Calculated properties

Q: What does PBE give for ordered Cs0.8Rb0.2Cl [I4/m]?
A: The computed band gap is 4.81 eV.

Task: estimate the HSE06 result for the cesium calcium nickel fluoride Cs2CaNiF6 [Fm-3m].
Answer: computed band gap 6.58 eV